r2SCAN run on ordered Na0.5Li0.5CdI3 (Cm, #8) finished: density = 4.380 g/cm³, mean distance to the nearest neighbour = 2.841 Å, lattice constant a = 19.60 Å, lattice constant b = 4.534 Å, lattice constant c = 8.879 Å, β of the conventional cell = 102.4 °
r2SCAN run on L12 Pt3Ag (Pm-3m), +2% uniaxial strain along [110] finished: density = 18.32 g/cm³, mean distance to the nearest neighbour = 2.801 Å, shortest distance from Ag to its first shell of neighbours = 2.801 Å, longest distance from Ag to its first shell of neighbours = 2.862 Å, mean transverse strain = -0.746 %
r2SCAN run on Hg3Zn2S5 (Imm2) finished: density = 6.394 g/cm³, mean distance to the nearest neighbour = 2.403 Å, lattice constant a = 3.997 Å, lattice constant b = 20.11 Å, lattice constant c = 5.769 Å, mean distance from the S site to its 4 nearest neighbours = 2.474 Å
PBEsol run on NiGa (Cmcm, #63) finished: density = 8.671 g/cm³, mean distance to the nearest neighbour = 2.374 Å, lattice constant a = 2.661 Å, lattice constant b = 9.279 Å, lattice constant c = 3.985 Å, mean distance from the Ni site to its 11 nearest neighbours = 2.617 Å
r2SCAN run on LaY3 (P-6m2, #187) finished: density = 4.855 g/cm³, mean distance to the nearest neighbour = 3.573 Å, lattice constant a = 3.719 Å, lattice constant c = 11.59 Å, mean distance from the Y site to its 12 nearest neighbours = 3.651 Å
PBEsol run on LuMn2O6 (P-31m) finished: density = 6.585 g/cm³, mean distance to the nearest neighbour = 1.896 Å, lattice constant a = 4.848 Å, lattice constant c = 4.719 Å, mean distance from the Lu site to its 6 nearest neighbours = 2.213 Å
r2SCAN run on alpha-LiMgP finished: density = 1.936 g/cm³, mean distance to the nearest neighbour = 2.588 Å, lattice constant a = 5.977 Å, mean distance from P to its 8 nearest neighbours = 2.588 Å [observed: a = 6.02 Å (antifluorite type)]
r2SCAN run on ZnPb4S2Te3 (R3m, #160) finished: density = 5.937 g/cm³, mean distance to the nearest neighbour = 2.802 Å, lattice constant a = 4.347 Å, lattice constant c = 68.76 Å, mean distance from the Pb site to its 4 nearest neighbours = 3.048 Å
r2SCAN run on TiWGe (P4/nmm, #129) finished: density = 10.98 g/cm³, mean distance to the nearest neighbour = 2.590 Å, lattice constant a = 3.594 Å, lattice constant c = 7.124 Å, mean distance from the W site to its 5 nearest neighbours = 2.629 Å
r2SCAN run on CaPtSiN (P4/nmm, #129) finished: density = 7.224 g/cm³, mean distance to the nearest neighbour = 2.019 Å, lattice constant a = 3.860 Å, lattice constant c = 8.554 Å, mean distance from the Pt site to its 4 nearest neighbours = 2.423 Å
PBEsol run on HfRhPtGa (I-4m2, #119) finished: density = 14.67 g/cm³, mean distance to the nearest neighbour = 2.767 Å, lattice constant a = 4.048 Å, lattice constant c = 7.550 Å, mean distance from the Ga site to its 12 nearest neighbours = 2.799 Å
r2SCAN run on SrMgTi2O6 (Fm-3m) finished: density = 4.386 g/cm³, mean distance to the nearest neighbour = 2.089 Å, lattice constant a = 7.718 Å, mean distance from Sr to its 12 nearest neighbours = 2.729 Å, mean distance from Mg to its 12 nearest neighbours = 2.729 Å
r2SCAN run on TiPtZn (P-3m1, #164) finished: density = 11.19 g/cm³, mean distance to the nearest neighbour = 2.614 Å, lattice constant a = 4.419 Å, lattice constant c = 5.409 Å, mean distance from the Pt site to its 14 nearest neighbours = 2.946 Å
r2SCAN run on W2Ru2CN (Imm2, #44) finished: density = 13.79 g/cm³, mean distance to the nearest neighbour = 2.051 Å, lattice constant a = 3.993 Å, lattice constant b = 4.175 Å, lattice constant c = 8.611 Å, mean distance from the W site to its 3 nearest neighbours = 2.099 Å
r2SCAN run on Sc9HfZr2 (Immm, #71) finished: density = 4.410 g/cm³, mean distance to the nearest neighbour = 3.221 Å, lattice constant a = 4.611 Å, lattice constant b = 9.031 Å, lattice constant c = 13.84 Å, mean distance from Zr to its 12 nearest neighbours = 3.242 Å
r2SCAN run on Ga5PN3Sb (Imm2, #44) finished: density = 5.721 g/cm³, mean distance to the nearest neighbour = 2.124 Å, lattice constant a = 3.503 Å, lattice constant b = 3.561 Å, lattice constant c = 25.28 Å, mean distance from the N site to its 4 nearest neighbours = 2.024 Å
r2SCAN run on TiPtCu2 (I4/mmm, #139) finished: density = 11.41 g/cm³, mean distance to the nearest neighbour = 2.644 Å, lattice constant a = 3.740 Å, lattice constant c = 7.701 Å, mean distance from the Pt site to its 12 nearest neighbours = 2.671 Å
HSE06 run on ordered In0.4Al0.6N (I-4m2, #119) finished: density = 5.168 g/cm³, mean distance to the nearest neighbour = 1.977 Å, lattice constant a = 3.258 Å, lattice constant c = 23.04 Å, mean distance from the Al site to its 4 nearest neighbours = 1.918 Å
r2SCAN run on AgLaF4 (P4/mmm, #123) finished: density = 5.631 g/cm³, mean distance to the nearest neighbour = 2.450 Å, lattice constant a = 4.064 Å, lattice constant c = 5.765 Å, mean distance from the La site to its 8 nearest neighbours = 2.428 Å
r2SCAN run on PtAl5 (I4/mcm, #140) finished: density = 5.436 g/cm³, mean distance to the nearest neighbour = 2.601 Å, lattice constant a = 6.367 Å, lattice constant c = 9.948 Å, mean distance from the Pt site to its 10 nearest neighbours = 2.623 Å
r2SCAN run on D03 Fe3Si, -2.4% axial strain in the [001] direction finished: density = 7.305 g/cm³, mean distance to the nearest neighbour = 2.436 Å, shortest distance from Si to its first shell of neighbours = 2.436 Å, longest distance from Si to its first shell of neighbours = 2.436 Å, mean transverse strain = 1.184 % [observed: unstrained Fe3Si (Fm-3m): density = 7.181 g/cm³ (X-ray)]
HSE06+D3 run on NO2 (Im-3, #204) finished: density = 1.907 g/cm³, mean distance to the nearest neighbour = 1.188 Å, shortest distance from O to its first shell of neighbours = 1.188 Å, longest distance from O to its first shell of neighbours = 1.188 Å [observed: density = 1.979 g/cm³ (solid, 78 K)]
r2SCAN run on InAl3P2Sb2 (P-4m2) finished: density = 3.993 g/cm³, mean distance to the nearest neighbour = 2.528 Å, lattice constant a = 4.193 Å, lattice constant c = 11.86 Å, mean distance from the Al site to its 4 nearest neighbours = 2.569 Å
r2SCAN run on ZrVC (P21/m, #11) finished: density = 5.970 g/cm³, mean distance to the nearest neighbour = 2.106 Å, lattice constant a = 5.150 Å, lattice constant b = 3.097 Å, lattice constant c = 5.419 Å, β of the conventional cell = 97.05 °
r2SCAN run on Ti2NbAu (Fm-3m, #225) finished: density = 9.679 g/cm³, mean distance to the nearest neighbour = 2.780 Å, lattice constant a = 6.420 Å, mean distance from the Au site to its 8 nearest neighbours = 2.780 Å
r2SCAN+D3(BJ) run on LiSbS2 (Pnma, #62) finished: density = 3.685 g/cm³, mean distance to the nearest neighbour = 2.421 Å, lattice constant a = 5.951 Å, lattice constant b = 3.859 Å, lattice constant c = 15.14 Å, mean distance from the Li site to its 4 nearest neighbours = 2.435 Å
PBEsol run on HgBiP (R3m, #160) finished: density = 9.315 g/cm³, mean distance to the nearest neighbour = 2.818 Å, lattice constant a = 3.916 Å, lattice constant c = 17.74 Å, mean distance from the Bi site to its 3 nearest neighbours = 2.731 Å
r2SCAN run on ordered Ga0.5Al0.5P0.75Sb0.25 (C2, #5) finished: density = 3.794 g/cm³, mean distance to the nearest neighbour = 2.404 Å, lattice constant a = 12.57 Å, lattice constant b = 5.637 Å, lattice constant c = 5.636 Å, β of the conventional cell = 116.6 °
r2SCAN run on Ru (Im-3m) finished: density = 12.00 g/cm³, mean distance to the nearest neighbour = 2.629 Å, lattice constant a = 3.036 Å, shortest distance from Ru to another atom = 2.629 Å [observed: Ru (hcp, P63/mmc): density = 12.4 g/cm³ (293 K)]
r2SCAN run on WNi3 (P63/mmc, #194) finished: density = 12.86 g/cm³, mean distance to the nearest neighbour = 2.510 Å, lattice constant a = 5.036 Å, lattice constant c = 4.234 Å, mean distance from the Ni site to its 12 nearest neighbours = 2.544 Å
r2SCAN run on rock-salt MgSe (Fm-3m), +1.2% uniaxial strain along [001] finished: density = 4.159 g/cm³, mean distance to the nearest neighbour = 2.729 Å, shortest distance from Se to its first shell of neighbours = 2.729 Å, longest distance from Se to its first shell of neighbours = 2.769 Å, mean transverse strain = -0.267 % [observed: unstrained MgSe (rock salt, Fm-3m): density = 4.2 g/cm³]
r2SCAN run on W3VSi4 (Pmmm, #47) finished: density = 10.68 g/cm³, mean distance to the nearest neighbour = 2.511 Å, lattice constant a = 3.250 Å, lattice constant b = 4.427 Å, lattice constant c = 7.728 Å, mean distance from the W site to its 12 nearest neighbours = 2.742 Å